First-principles data

O at the Σ3(112)[1-10] symmetric tilt GB in fcc Ir, interstitially segregated, 1.38 solute atoms per square nanometre; r2SCAN + Landauer transport (remark: this method missed its lab check on pure metals' clean boundaries; may not be converged); specific resistance added to the clean boundary's -0.015 fΩ m²; specific resistance 0.560 fΩ m²; mean electron reflection probability 52.7 %; Landauer conductance per area 0.9420 ×10¹⁵ S/m²